DFT results

trigonal Mn2TiSe6 (space group P-3m1, No. 164), at the lattice parameters of TiMn2S6 by PBEsol+DMFT => largest lasting moment of a d shell in the paramagnet 2.580 μB, largest instantaneous moment of a d shell 2.946 μB